Crystal  Space group  System  Method  Remark  Result
Cd3PCl3  No. 6  zinc at the cadmium position (site 2 of 3), 1 of 12 replaced  AM05  doubtful: it includes the strain energy of another functional's geometry  energy of substitution 0.0 eV
Ba3CaZn2N2Sb2  No. 6  -  DFT-HSE06  -  average distance from Ca to the nearest atom 2.350 Å; average distance from Ba to the nearest atom 2.748 Å
RhCo  No. 99  (110) slab, slab thickness = 3.7 Å  PBEsol+DMFT  -  calculated energy gap 0.0 eV
NiSn2  Pnma  (010) surface, 6.0 Å film  HISS  doubtful  density of states N(E) averaged over approximately EF ± 0.2 eV 0.407 states/eV per atom